Computed values

According to PBEsol, InGa2B2Bi5 (R3m) (+1.2% biaxial strain parallel to (0001)) has a volume of 28.7 Å3/atom.
According to PBEsol+DMFT, CrPd2 (P21/m) (+2.4% biaxial strain in the (001) plane, other dimensions held) has a long-time d-shell moment in the paramagnet (maximum over sites) of 4.204 μB and a maximum instantaneous local moment of a d shell of 4.314 μB.